Relaxed structures from a DFT study of an In vacancy near the interface of Al2O3 on In0.5Ga0.5As(110)

They can include metastable forms and reference structures, such as a clean host or a free molecule. Learned potentials proposed many of the starting structures, and made any amorphous part.

A periodic cell (Al60As54Ga30H4In23O90, charge +3), relaxed in r2SCAN:
261
Lattice="11.849 0 0 0 12.4576 0 0.4713 -0.3127 30.4117" pbc="T T T"
As 1.718 8.22 0.145
As 1.816 4.12 0.173
As 7.369 8.263 0.173
As 1.723 12.359 0.268
As 7.838 4.128 0.415
Ga 3.185 6.24 0.479
Ga 9.098 1.879 0.593
Ga 8.908 6.45 0.61
Ga 8.978 10.015 0.694
Ga 2.909 10.255 0.728
Ga 2.819 2.005 0.828
As 7.774 12.265 0.809
In 11.844 4.107 1.953
H 8.607 12.272 2.076
In 0.353 8.22 2.36
In 0.26 12.292 2.425
In 6.232 4.146 2.522
As 10.472 6.232 2.536
In 6.189 8.209 2.505
As 10.549 1.96 2.613
As 4.516 2.116 2.616
As 4.527 6.141 2.577
As 4.509 10.242 2.612
As 10.496 10.213 2.619
In 5.96 12.384 2.73
As 7.756 4.077 4.634
As 1.74 8.246 4.607
As 7.75 8.187 4.637
As 1.73 12.305 4.631
Ga 3.438 1.541 4.706
Ga 9.126 2.03 4.682
Ga 9.151 6.118 4.664
Ga 3.505 6.613 4.678
Ga 3.161 10.276 4.684
Ga 9.082 10.288 4.662
As 7.72 12.404 4.714
As 0.2 4.062 6.55
In 6.155 4.069 6.71
In 0.174 8.2 6.73
In 6.146 8.226 6.733
As 4.526 10.295 6.722
As 10.426 10.306 6.716
In 0.18 -0.054 6.762
As 4.496 2.021 6.797
As 10.492 2.123 6.798
As 10.503 6.008 6.786
As 4.514 6.122 6.782
In 6.13 12.371 6.81
As 1.543 4.078 8.681
Ga 3.003 2.003 8.82
As 7.648 4.069 8.848
Ga 3.006 6.16 8.769
As 7.732 8.199 8.792
As 1.726 8.258 8.797
Ga 3.141 10.301 8.786
Ga 9.057 10.307 8.799
As 1.737 12.353 8.824
As 7.715 -0.052 8.859
Ga 9.05 2.043 8.896
Ga 9.058 6.098 8.882
As 4.415 6.121 10.786
In 6.052 8.182 10.849
As 4.516 10.3 10.795
In 11.978 -0.079 10.923
In 6.027 -0.021 10.914
As 4.388 2.03 10.874
In 6.027 4.068 10.939
In 11.928 4.068 10.934
As 10.381 6.164 10.94
In 11.976 8.249 10.908
As 10.362 10.313 10.861
As 10.366 1.989 10.955
As 1.764 -0.11 12.949
As 1.758 4.077 12.936
Ga 3.099 6.158 12.885
As 1.762 8.246 12.925
Ga 3.167 10.305 12.873
Ga 8.874 10.339 12.86
As 7.556 -0.021 13.019
Ga 3.095 1.99 13.032
Ga 8.952 2.012 13.032
As 7.585 4.093 13.033
Ga 8.965 6.155 13.005
As 7.587 8.207 12.955
As 10.233 10.28 14.849
In 11.831 -0.134 14.884
In 11.906 8.312 14.943
As 4.557 10.374 14.881
As 10.439 2.027 15.001
In 12.018 4.087 15.043
As 4.365 6.152 14.981
As 10.408 6.155 15.005
As 4.435 1.998 15.148
In 5.982 8.203 15.063
In 5.992 4.08 15.171
In 6.193 -0.015 15.324
Ga 2.588 6.461 16.689
Ga 2.979 10.3 16.733
As 1.6 -0.086 16.911
Ga 8.885 10.261 16.927
Ga 2.774 2.042 17.014
As 7.915 3.816 16.998
Ga 8.992 6.016 17.03
As 1.339 8.482 17.138
As 7.553 8.062 17.169
As 1.485 4.268 17.306
As 7.779 -0.029 17.43
Ga 9.606 1.726 17.355
H 3.943 10.397 17.977
H 7.13 3.983 18.282
O 3.562 6.654 18.322
O 10.302 9.999 18.275
O 10.812 2.836 18.447
O 9.951 5.554 18.845
O 3.377 1.46 18.876
O 10.448 0.508 18.995
O 4.962 4.077 19.125
Al 11.326 4.457 19.094
Al 10.953 11.357 19.193
Al 2.083 0.146 19.28
Al 3.776 5.298 19.399
Al 3.837 7.86 19.578
Al 7.01 8.454 19.616
O 5.14 9.038 19.581
Al 9.712 9.111 19.715
O 8.023 9.883 19.681
O 0.763 11.194 19.715
O 8.732 7.669 19.854
Al 11.155 1.838 19.957
Al 4.003 2.691 19.972
O 6.24 11.572 20.068
O 2.753 4.094 20.22
Al 8.97 6.039 20.242
O 3.174 11.29 20.243
O 1.087 1.369 20.259
O 2.264 8.379 20.338
Al 4.83 10.621 20.339
O 5.91 2.305 20.402
Al 6.221 4.022 20.386
O 0.679 5.707 20.398
O 7.322 5.396 20.528
O 4.498 6.511 20.523
Al 1.854 10.122 20.529
O 10.925 3.614 20.733
O 11.246 8.548 20.668
Al 6.292 0.683 20.754
O 10.045 10.765 20.754
Al 8.069 11.204 20.766
Al 0.755 7.404 20.884
O 8.025 0.534 21.095
O 6.677 7.955 21.39
Al 1.638 4.623 21.485
Al 5.918 6.329 21.603
O 10.646 1.19 21.671
O 3.532 2.147 21.657
Al 1.843 1.79 21.783
O 5.425 4.503 21.915
O 9.799 5.946 21.859
Al 11.14 9.966 21.973
O 5.238 0.424 22.091
O 1.149 9.982 22.145
O 4.952 10.196 22.114
Al 8.988 1.414 22.222
Al 10.184 4.215 22.227
O 7.728 10.493 22.401
O 1.127 3.204 22.517
Al 6.428 9.256 22.549
O 8.724 3.152 22.6
O 2.597 5.452 22.712
O 0.541 7.094 22.701
Al 11.452 0.426 23.043
O 1.398 0.507 22.951
Al 4.802 1.993 22.978
Al 10.596 7.17 22.985
O 5.173 6.606 23.171
O 10.388 8.897 23.187
Al 4.743 11.619 23.246
Al 4.298 5.04 23.329
O 11.002 11.255 23.306
O 8.9 0.449 23.71
O 11.112 4.398 23.7
Al 1.928 9.676 23.701
O 2.861 8.198 23.833
O 6.434 1.996 23.886
Al 1.933 6.634 23.901
O 4.248 3.427 24.038
Al 7.926 11.391 23.95
Al 7.586 3.329 24.099
O 3.168 10.917 24.123
O 4.075 0.763 24.167
O 6.106 8.751 24.189
O 6.228 11.703 24.226
Al 0.442 3.002 24.275
O 11.157 1.566 24.352
Al 4.501 7.663 24.403
Al 2.332 0.566 24.473
O 10.093 6.72 24.609
Al 10.687 10.052 24.607
O 6.903 4.768 24.667
O 3.579 6.04 24.911
O 0.669 9.698 24.916
O 2.029 2.238 24.976
O 8.835 10.289 24.976
Al 6.02 0.734 25.242
Al 9.494 1.292 25.213
Al 11.2 5.347 25.236
O 8.806 2.933 25.347
O 0.881 6.397 25.384
Al 3.678 2.782 25.564
O 12.042 3.844 25.839
Al 6.524 8.522 25.902
O 2.04 -0.196 26.032
O 7.699 0.499 25.971
Al 3.286 11.002 25.953
O 7.492 7.022 26.081
Al 9.241 7.038 26.138
O 4.793 8.189 26.14
O 5.011 1.81 26.35
Al 6.822 5.321 26.297
O 10.748 10.321 26.404
O 4.869 11.416 26.36
Al 3.771 5.615 26.632
O 2.984 3.989 26.727
O 10.177 5.66 26.752
O 2.489 9.702 26.838
Al 0.637 9.942 26.765
Al 8.944 10.101 26.794
O 10.073 1.417 26.872
O 7.103 9.814 26.958
Al 8.955 3.045 27.147
O 5.353 5.439 27.114
Al 1.171 6.805 27.124
Al 1.306 3.668 27.184
O 9.421 8.367 27.286
O 2.883 6.954 27.448
O 7.704 4.304 27.494
Al 3.712 8.565 27.528
O 12.139 8.262 27.589
Al 7.876 0.336 27.727
Al 5.712 10.716 27.727
Al 1.743 0.351 27.759
O 0.929 2.003 27.821
O 0.738 5.249 27.948
O 0.494 11.486 27.961
O 9.042 11.472 27.993
Al 4.939 1.21 28.084
Al 11.07 1.867 28.22
O 6.247 -0.13 28.321
O 3.347 0.617 28.281
O 8.022 1.984 28.288
O 10.372 3.507 28.326
Al 10.846 5.202 28.317
Al 10.647 8.245 28.592
O 4.692 9.565 28.561
Al 10.708 11.482 28.737
Al 6.921 3.311 28.842
O 5.408 2.552 29.075
O 10.509 6.591 29.352
O 10.697 0.718 29.5
O 10.584 9.809 29.475
H 4.777 5.837 29.806

A periodic cell (Al60As54Ga30H4In23O90, charge +1), relaxed in r2SCAN:
261
Lattice="11.849 0 0 0 12.4576 0 0.4713 -0.3127 30.4117" pbc="T T T"
As 1.663 8.219 0.177
As 1.58 4.118 0.345
As 7.496 8.124 0.253
As 1.663 12.409 0.293
As 7.884 4.111 0.445
Ga 3.062 6.146 0.476
Ga 9.153 1.894 0.671
Ga 2.842 2.091 0.725
Ga 8.969 9.993 0.731
Ga 9.083 6.339 0.779
Ga 2.786 10.286 0.782
As 7.804 12.263 0.844
H 8.613 12.267 2.124
In 0.279 8.131 2.396
As 4.483 2.117 2.535
In 6.178 4.123 2.499
As 4.483 6.149 2.549
In 6.136 8.215 2.49
In 0.166 12.273 2.459
As 10.461 10.162 2.648
As 4.469 10.267 2.594
As 10.58 2.009 2.67
As 10.688 5.956 2.677
In 5.9 12.425 2.711
In 0.723 3.817 2.866
Ga 2.775 2.268 4.389
As 1.734 -0.025 4.563
Ga 9.076 2.037 4.644
As 7.704 4.1 4.631
Ga 9.148 6.128 4.621
Ga 3.445 6.631 4.647
As 7.709 8.192 4.622
As 1.72 8.319 4.602
As 7.649 -0.03 4.708
Ga 9.011 10.306 4.659
Ga 3.114 10.388 4.666
As 4.259 2.129 6.537
As 0.106 4.122 6.572
In 0.16 -0.017 6.651
In 5.955 0.073 6.717
In 6.04 4.057 6.67
In 0.126 8.238 6.697
In 6.099 8.281 6.7
As 4.481 10.358 6.709
As 10.38 10.351 6.704
As 10.432 2.143 6.789
As 10.421 6.069 6.802
As 4.475 6.178 6.764
Ga 3 2.069 8.682
As 1.502 4.127 8.676
Ga 2.961 6.212 8.734
As 1.693 -0.038 8.762
As 7.606 0.017 8.775
As 7.586 4.108 8.803
As 1.679 8.31 8.779
As 7.671 8.259 8.783
Ga 3.087 10.363 8.752
Ga 8.982 10.381 8.755
Ga 8.989 2.077 8.857
Ga 8.986 6.152 8.863
As 4.341 2.065 10.809
As 4.378 6.157 10.767
In 6.004 8.228 10.829
As 4.467 10.346 10.777
As 10.308 10.37 10.826
In 5.994 0.021 10.868
In 11.952 -0.034 10.859
As 10.323 2.027 10.924
In 5.99 4.095 10.896
In 11.891 4.107 10.903
As 10.331 6.199 10.926
In 11.921 8.295 10.869
Ga 3.135 10.336 12.85
Ga 8.851 10.372 12.837
As 1.728 -0.078 12.914
As 1.723 4.106 12.92
Ga 3.065 6.191 12.855
As 7.555 8.239 12.942
As 1.719 8.279 12.898
As 7.522 0.009 12.993
Ga 3.069 2.019 12.973
Ga 8.929 2.038 12.997
As 7.552 4.118 13.007
Ga 8.935 6.183 12.985
As 10.215 10.301 14.838
In 11.818 -0.111 14.858
In 11.894 8.331 14.931
As 4.529 10.397 14.873
As 10.416 2.047 14.983
In 12.003 4.103 15.029
As 4.339 6.172 14.963
As 10.39 6.173 14.994
In 5.961 8.226 15.049
As 4.41 2.011 15.119
In 5.967 4.096 15.139
In 6.183 0.005 15.303
Ga 2.579 6.463 16.685
Ga 2.962 10.306 16.729
As 1.573 -0.083 16.915
Ga 8.887 10.273 16.923
Ga 2.767 2.037 17
As 7.894 3.834 16.983
Ga 8.986 6.026 17.016
As 1.326 8.48 17.136
As 7.544 8.071 17.164
Ga 9.582 1.754 17.328
As 1.473 4.265 17.304
As 7.771 -0.014 17.428
H 3.922 10.393 17.98
H 7.125 3.997 18.278
O 3.561 6.642 18.32
O 10.308 9.993 18.273
O 10.799 2.815 18.451
O 3.383 1.449 18.876
O 9.955 5.538 18.851
O 10.45 0.485 19.02
O 4.968 4.062 19.127
Al 11.324 4.434 19.088
Al 10.969 11.342 19.195
Al 2.093 0.137 19.279
Al 3.78 5.283 19.395
Al 3.85 7.848 19.572
Al 7.025 8.444 19.613
O 5.149 9.029 19.579
Al 9.729 9.098 19.715
O 8.039 9.871 19.683
O 0.78 11.177 19.719
O 8.749 7.657 19.859
Al 11.159 1.816 19.962
Al 4.012 2.675 19.977
O 6.258 11.556 20.074
O 2.763 4.077 20.223
O 3.19 11.28 20.249
O 1.098 1.353 20.268
Al 8.986 6.026 20.252
O 2.283 8.365 20.34
Al 4.845 10.61 20.346
O 5.926 2.289 20.399
Al 6.231 4.007 20.385
O 0.698 5.697 20.411
O 7.335 5.381 20.531
O 4.512 6.497 20.514
Al 1.873 10.107 20.534
O 10.936 3.599 20.736
O 11.272 8.537 20.66
Al 6.311 0.669 20.758
O 10.063 10.742 20.758
Al 8.092 11.189 20.772
Al 0.775 7.39 20.895
O 8.042 0.518 21.107
O 6.687 7.942 21.385
Al 1.651 4.606 21.491
Al 5.928 6.313 21.6
O 10.664 1.176 21.684
O 3.547 2.131 21.665
Al 1.857 1.769 21.796
O 5.434 4.489 21.911
O 9.814 5.929 21.872
Al 11.164 9.942 21.974
O 5.25 0.406 22.089
O 4.971 10.179 22.117
Al 9.007 1.395 22.237
Al 10.203 4.196 22.24
O 1.176 9.96 22.151
O 7.754 10.472 22.402
O 1.138 3.186 22.521
O 8.744 3.131 22.611
Al 6.45 9.242 22.551
O 2.615 5.431 22.717
O 0.561 7.076 22.711
O 1.416 0.486 22.965
Al 4.821 1.968 22.993
Al 10.619 7.141 23.011
Al 11.467 0.405 23.055
O 5.192 6.586 23.17
O 10.409 8.869 23.182
Al 4.316 5.02 23.337
O 11.025 11.229 23.303
Al 4.759 11.603 23.251
O 8.932 0.423 23.718
O 11.131 4.386 23.715
Al 1.959 9.657 23.712
O 2.89 8.175 23.829
O 6.456 1.962 23.895
Al 1.958 6.613 23.915
O 4.273 3.406 24.044
Al 7.956 11.366 23.96
Al 7.605 3.296 24.117
O 3.197 10.895 24.138
O 4.087 0.737 24.167
O 6.139 8.725 24.187
O 6.256 11.68 24.21
Al 0.463 2.983 24.289
O 11.179 1.546 24.363
Al 4.527 7.641 24.408
Al 2.345 0.549 24.496
O 10.122 6.704 24.638
Al 10.712 10.021 24.605
O 6.935 4.748 24.664
O 3.6 6.017 24.913
O 0.696 9.672 24.914
O 2.056 2.226 24.972
O 8.859 10.255 24.974
Al 9.513 1.262 25.235
Al 6.034 0.678 25.272
Al 11.231 5.329 25.265
O 8.831 2.906 25.356
O 0.91 6.38 25.395
Al 3.705 2.764 25.576
O 12.074 3.823 25.848
Al 6.559 8.501 25.906
O 7.737 0.46 25.974
Al 3.325 11.004 25.976
O 2.074 -0.203 26.063
O 7.534 7.006 26.087
O 4.824 8.169 26.132
Al 9.284 7.023 26.183
O 5.041 1.796 26.346
Al 6.861 5.304 26.298
O 4.924 11.439 26.335
O 10.774 10.29 26.383
Al 3.793 5.594 26.642
O 3.009 3.967 26.735
O 10.226 5.647 26.786
O 2.523 9.691 26.832
Al 0.657 9.925 26.774
Al 8.989 10.079 26.807
O 10.108 1.399 26.885
O 7.14 9.803 26.946
O 5.383 5.43 27.09
Al 1.195 6.791 27.145
Al 9 3.038 27.159
Al 1.331 3.641 27.207
O 9.457 8.351 27.326
O 2.911 6.944 27.441
O 7.749 4.3 27.494
Al 3.743 8.55 27.526
O 12.163 8.251 27.591
Al 7.934 0.324 27.74
Al 5.757 10.717 27.712
Al 1.778 0.31 27.838
O 0.965 1.975 27.836
O 0.781 5.227 27.952
O 0.507 11.447 27.96
O 9.09 11.451 28
Al 4.989 1.213 28.092
Al 11.104 1.843 28.248
O 6.294 -0.135 28.312
O 3.406 0.597 28.277
O 8.058 1.977 28.282
O 10.416 3.488 28.321
Al 10.895 5.182 28.367
O 4.739 9.561 28.512
Al 10.69 8.222 28.646
Al 10.742 11.463 28.799
Al 6.981 3.313 28.868
O 5.456 2.567 29.052
O 10.583 6.571 29.391
O 10.729 0.697 29.519
O 10.61 9.791 29.507
H 4.645 5.794 29.783

A periodic cell (Al60As54Ga30H4In23O90, net moment 1 μB), relaxed in r2SCAN:
261
Lattice="11.849 0 0 0 12.4576 0 0.4713 -0.3127 30.4117" pbc="T T T"
As 1.674 4.14 0.249
As 1.704 8.221 0.207
As 7.345 8.286 0.232
As 1.694 12.434 0.326
As 7.8 4.151 0.459
Ga 9.075 1.916 0.65
Ga 3.155 6.171 0.551
Ga 8.876 6.46 0.682
Ga 8.94 10.046 0.757
As 7.717 12.304 0.819
Ga 2.792 2.101 0.924
Ga 2.783 10.299 0.857
H 8.532 12.33 2.096
In 0.22 4.133 2.442
In 0.285 8.247 2.422
In 6.071 8.224 2.548
In 0.252 12.373 2.531
As 10.527 2.011 2.598
In 6.201 4.13 2.615
As 10.457 6.213 2.554
As 10.471 10.273 2.648
As 4.438 2.148 2.73
As 4.485 6.14 2.663
As 4.394 10.29 2.7
In 5.844 12.426 2.735
As 7.713 8.162 4.628
As 1.759 8.292 4.611
Ga 9.265 1.808 4.747
As 7.846 3.946 4.698
As 1.678 4.217 4.734
Ga 9.123 6.077 4.655
Ga 3.161 6.247 4.723
Ga 9.026 10.261 4.69
As 7.642 12.347 4.675
As 1.516 0.043 4.84
Ga 2.996 2.037 4.784
Ga 2.99 10.441 4.759
In 11.233 0.636 6.691
As 0.142 4.011 6.69
In 6.148 4.073 6.713
As 10.581 6.109 6.724
As 4.542 6.171 6.742
In 6.092 8.272 6.692
In 0.169 8.366 6.671
As 4.465 10.353 6.726
As 10.412 10.463 6.708
In 6.075 -0.039 6.774
As 4.471 2.048 6.768
As 1.504 0.063 8.566
As 7.81 3.943 8.748
As 1.671 4.2 8.659
Ga 3.103 6.262 8.73
As 7.727 8.165 8.742
Ga 9.038 10.273 8.741
Ga 2.999 10.46 8.704
Ga 9.232 1.827 8.781
Ga 3 2.021 8.759
Ga 9.096 6.062 8.79
As 1.725 8.326 8.763
As 7.673 12.347 8.84
As 4.451 10.348 10.722
In 0.192 -0.051 10.827
As 4.404 2.052 10.838
In 6.122 4.048 10.805
In 11.971 4.082 10.839
As 4.49 6.133 10.764
In 6.053 8.24 10.779
As 10.379 10.348 10.818
In 6.019 -0.015 10.887
As 10.408 1.995 10.949
As 10.402 6.172 10.89
In 11.981 8.275 10.854
Ga 3.144 6.157 12.836
Ga 3.19 10.312 12.83
Ga 8.922 10.357 12.815
As 1.794 -0.1 12.904
As 1.778 4.088 12.896
Ga 8.987 6.177 12.937
As 1.788 8.243 12.882
As 7.602 8.241 12.908
As 7.584 -0.006 12.988
Ga 3.132 2.004 12.985
Ga 8.983 2.034 12.991
As 7.606 4.108 12.981
In 11.868 -0.119 14.83
As 10.271 10.287 14.829
In 11.96 8.321 14.912
As 4.585 10.386 14.854
As 10.466 2.04 14.983
In 12.047 4.102 14.998
As 4.39 6.161 14.96
As 10.431 6.174 14.973
In 6.015 8.213 15.017
As 4.458 1.998 15.135
In 6.014 4.083 15.107
In 6.238 -0.009 15.288
Ga 2.622 6.46 16.668
Ga 3.03 10.323 16.719
As 1.607 -0.087 16.908
Ga 8.929 10.264 16.901
Ga 2.799 2.034 16.998
As 7.929 3.832 16.97
Ga 9.021 6.025 16.992
As 1.391 8.494 17.125
As 7.577 8.065 17.152
Ga 9.61 1.76 17.31
As 1.501 4.268 17.293
As 7.815 -0.024 17.42
H 3.997 10.448 17.966
H 7.149 3.992 18.26
O 3.585 6.631 18.316
O 10.328 9.982 18.274
O 10.827 2.814 18.453
O 3.397 1.441 18.889
O 9.975 5.537 18.851
O 10.464 0.482 19.027
O 4.976 4.053 19.133
Al 11.342 4.433 19.087
Al 10.976 11.338 19.193
Al 2.101 0.133 19.275
Al 3.782 5.271 19.39
Al 3.854 7.835 19.571
Al 7.034 8.431 19.603
O 5.156 9.014 19.569
Al 9.734 9.092 19.709
O 8.042 9.861 19.674
O 0.785 11.173 19.721
O 8.756 7.65 19.867
Al 11.167 1.816 19.962
Al 4.017 2.67 19.986
O 6.26 11.553 20.063
O 2.768 4.07 20.227
Al 8.994 6.016 20.245
O 3.192 11.268 20.242
O 1.104 1.35 20.269
O 2.288 8.355 20.344
Al 4.848 10.6 20.322
O 5.931 2.284 20.409
Al 6.237 4.001 20.39
O 0.705 5.69 20.407
O 7.341 5.373 20.528
O 4.508 6.485 20.519
Al 1.876 10.099 20.53
O 10.938 3.598 20.739
O 11.278 8.531 20.657
Al 6.307 0.66 20.759
O 10.063 10.736 20.753
Al 8.092 11.184 20.757
Al 0.778 7.383 20.894
O 8.039 0.511 21.106
O 6.687 7.933 21.38
Al 1.653 4.6 21.493
Al 5.927 6.308 21.601
O 10.662 1.179 21.686
O 3.545 2.133 21.674
Al 1.855 1.77 21.798
O 5.44 4.485 21.916
O 9.815 5.922 21.87
Al 11.167 9.94 21.967
O 5.237 0.397 22.081
O 1.177 9.955 22.149
O 4.968 10.171 22.098
Al 9.003 1.394 22.232
Al 10.201 4.189 22.242
O 7.751 10.467 22.388
O 1.134 3.185 22.525
Al 6.446 9.238 22.541
O 8.735 3.129 22.609
O 2.613 5.427 22.718
O 0.558 7.067 22.708
O 1.409 0.485 22.963
Al 4.814 1.958 23
Al 10.616 7.139 23.003
Al 11.46 0.408 23.059
O 5.187 6.582 23.171
O 10.408 8.868 23.173
Al 4.75 11.589 23.239
Al 4.315 5.014 23.339
O 11.024 11.228 23.295
O 8.926 0.423 23.714
O 11.123 4.379 23.723
Al 1.954 9.651 23.713
O 2.88 8.167 23.823
O 6.442 1.951 23.895
Al 1.951 6.607 23.917
Al 7.948 11.366 23.943
O 4.264 3.403 24.049
Al 7.585 3.289 24.114
O 3.199 10.878 24.136
O 4.079 0.721 24.162
O 6.127 8.725 24.177
O 6.25 11.671 24.192
Al 0.457 2.983 24.302
O 11.171 1.546 24.369
Al 4.517 7.639 24.402
Al 2.336 0.553 24.491
O 10.114 6.704 24.628
Al 10.707 10.023 24.596
O 6.915 4.743 24.659
O 3.587 6.014 24.911
O 0.685 9.661 24.91
O 2.051 2.226 24.969
O 8.855 10.257 24.955
Al 9.493 1.265 25.235
Al 5.997 0.649 25.282
Al 11.221 5.327 25.268
O 8.812 2.909 25.354
O 0.896 6.386 25.397
Al 3.687 2.777 25.587
O 12.074 3.829 25.861
Al 6.543 8.503 25.898
O 2.04 -0.216 26.041
O 7.714 0.46 25.97
Al 3.318 11.015 25.976
O 7.514 7.005 26.075
O 4.809 8.167 26.123
Al 9.265 7.026 26.164
O 5.014 1.797 26.344
Al 6.842 5.303 26.292
O 4.925 11.461 26.308
O 10.766 10.311 26.371
Al 3.772 5.601 26.644
O 2.982 3.978 26.744
O 10.193 5.643 26.771
O 2.513 9.697 26.824
Al 0.647 9.934 26.771
Al 8.974 10.094 26.786
O 10.082 1.409 26.883
O 7.128 9.815 26.92
O 5.363 5.429 27.082
Al 1.173 6.806 27.15
Al 8.976 3.043 27.16
Al 1.309 3.659 27.249
O 9.441 8.366 27.291
O 2.891 6.951 27.437
O 7.726 4.305 27.492
Al 3.729 8.554 27.523
O 12.141 8.265 27.593
Al 7.916 0.335 27.739
Al 5.751 10.729 27.695
Al 1.751 0.31 27.822
O 0.941 1.972 27.83
O 0.736 5.255 27.961
O 0.499 11.442 27.968
O 9.07 11.458 27.981
Al 4.956 1.209 28.094
O 3.387 0.548 28.233
Al 11.08 1.845 28.249
O 6.275 -0.127 28.303
O 8.033 1.987 28.283
O 10.396 3.496 28.322
Al 10.847 5.2 28.365
O 4.736 9.572 28.48
Al 10.652 8.246 28.631
Al 10.72 11.467 28.791
Al 6.944 3.32 28.871
O 5.421 2.57 29.038
O 10.496 6.599 29.362
O 10.704 0.688 29.498
O 10.575 9.803 29.5
H 4.701 5.841 29.819
